DFT results

Compound & Space group & Theory & net spin moment [Bohr magnetons per atom] \\
\hline
zinc silicate phase II & - & r2SCAN+rVV10 & 0.00 \\
Bi2TeS2 & Pnma & r2SCAN+rVV10 & 0.00 \\
F1 Fe1 O3 Se1 & P2$_{1}$/c & r2SCAN+U & 0.00 \\
ThFe5Al7 & Imm2 & DFT-r2SCAN & 0.00 \\
Se1 Te1 W1 & C2/m & r2SCAN+rVV10 & 0.00 \\
Bi2 Sb1 Se1 & R$\bar{3}$m & r2SCAN+rVV10 & 0.00 \\
Au1 Rb1 S3 & C2/c & r2SCAN+rVV10 & 0.00 \\
tetragonal sodium thioantimonate & - & r2SCAN+rVV10 & 0.00 \\
Bi2 Ca1 Pd3 & C2/m & DFT-r2SCAN & 0.00 \\
MgMoO4 & I41/a & DFT-HSE06 & 0.00 \\
Gd1 In1 & P4/mmm & DFT-r2SCAN & 0.00 \\
arsenic pentaselenide & Fdd2 & DFT-r2SCAN & 0.00 \\